[r2SCAN-D4/SMD//B3LYP-D4] Si–Si bond cleavage in the silicon cluster model SiH3-SiH3 by HF2⁻ in aqueous solution, microsolvated by 4 extra waters, 1 mol/L etchant, associative route (remark: this method missed its lab check; no saddle was found, so a constrained structure stands in for it): Gibbs energy of the second transition state relative to the separated reactants (Si-Si breaks, 25 °C) = 94.1 kJ/mol
[LC-ωPBE-D3(BJ)/SMD//B3LYP-D4] breaking of the Al-P bond in a cluster model of AlP, AlCl2(H2O)-PH2, on reaction with H3PO4 in the aqueous phase, 3 additional explicit waters, etchant concentration 1 mol/L, via initial coordination of the entering group to the metal (remark: this method missed its lab check; the vibrations don't confirm a saddle; includes the metal's uptake of water; the metal may hold too few waters): Gibbs energy of the second transition state relative to the separated reactants (Al-O forms, 25 °C) = -41.0 kJ/mol
[r2SCAN-D4/SMD//B3LYP-D4] aqueous-phase hydrolysis of the Si-Ge linkage by H3O⁺ in the SiH(GeH3)(OH)-GeH3 cluster representing SiGe, 3 extra explicit H2O, [etchant] = 1 M, direct route, no adduct (remark: this method missed its lab check; in ωB97M-V/SMD it lies below a neighboring minimum, so is no barrier from that side; probably too high, as the hydronium must stay beside the bond): Gibbs energy of the second transition state relative to the separated reactants (2 H transfers, 25 °C) = 94.5 kJ/mol
[r2SCAN-D4/SMD//B3LYP-D4] reaction of Si(SiH3)F2-H with H3O⁺ in water that cleaves the Si-H bond by acid hydrolysis (cluster model of silicon), microsolvated by 3 extra waters, 1 mol/L etchant, associative route (remark: this method missed its lab check; in ωB97M-V/SMD it lies below a neighboring minimum, so is no barrier from that side; probably too high, as the hydronium must stay beside the bond): Gibbs energy of the second transition state relative to the separated reactants (H transfer, 25 °C) = 57.8 kJ/mol
[ωB97M-V/SMD//B3LYP-D4] the aqueous cleavage of the Si-Cl bond of SiH(SiH3)2-Cl (a cluster model of silicon after a halogen's etch) by HF, 3 further explicit waters, etchant at 1 mol/L, associative path (remark: this method missed its lab check; in ωB97M-V/SMD it lies below a neighboring minimum, so is no barrier from that side): Gibbs energy of the second transition state relative to the separated reactants (H transfer, 25 °C) = -0.3 kJ/mol
[ωB97M-V/C-PCM//B3LYP-D4] breaking of the Al-O bond in a cluster model of Al2O3, Al(OH)F(H2O)-OAl(OH)2(H2O), on reaction with HCl in the aqueous phase, pathway with the new ligand coordinating to the metal first, 3 additional explicit waters, preformed etchant complex at 1 mol/L (remark: this method missed its lab check; includes the metal's uptake of water; the metal may hold too few waters; forms with a further bridge, which can be much lower, were left out): Gibbs energy of the second transition state relative to the separated reactants (Al-O breaks, 25 °C) = -24.0 kJ/mol
[LC-ωPBE-D3(BJ)/SMD//B3LYP-D4] the aqueous cleavage of the Si-P bond of Si(OH)3-PH2 (a cluster model of phosphorus-doped silicon) by OH⁻, 3 further explicit waters, etchant at 1 mol/L, associative path (remark: this method missed its lab check; in ωB97M-V/SMD it lies below a neighboring minimum, so is no barrier from that side): Gibbs energy of the second transition state relative to the separated reactants (Si-P breaks, 25 °C) = 20.1 kJ/mol
[ωB97M-V/C-PCM//B3LYP-D4] breaking of the Mo-O bond in a cluster model of MoO3, MoO2(OH)-OMoO2OH, on reaction with HBr in the aqueous phase, pathway with the new ligand coordinating to the metal first, 3 additional explicit waters, preformed etchant complex at 1 mol/L (remark: this method missed its lab check; the vibrations don't confirm a saddle; includes the metal's uptake of water; the metal may hold too few waters; forms with a further bridge, which can be much lower, were left out): Gibbs energy of the second transition state relative to the separated reactants (Mo-O breaks, 25 °C) = 3.8 kJ/mol